## PdNi3Si4 (palladium nickel silicide) (space group No. 6), (100) in-plane biaxial strain of +2%, no out-of-plane cell relaxation
GFN1-xTB (tight binding) results
remark: doubtful: it relaxed to a cell whose proportions differ from the given one's by over 8%
energy relative to the unstrained cell: 7.196 meV/atom
mean in-plane stress, positive in tension: 3.525 GPa